Computed values

Bi1 Ga1 Mg1 S4 [No. 74] by r2SCAN → incompressibility 73 GPa
Ca2VWO6 [P21/c] by r²SCAN+U → incompressibility 158 GPa
Ca3Ag2Zn [P4/mmm] by r2SCAN → incompressibility 39 GPa
C5 Hf4 Nb1 [No. 87] by r2SCAN → incompressibility 260 GPa
Sr(NO2)2·H2O [No. 4] by r2SCAN → incompressibility 36 GPa
ZrTiMn4 [R3m] by r2SCAN → incompressibility 72 GPa
C12H8O10P2W2 [No. 2] by r²SCAN+rVV10 → incompressibility 12 GPa
Cu1 Gd1 S2 [No. 14] by r2SCAN → incompressibility 84 GPa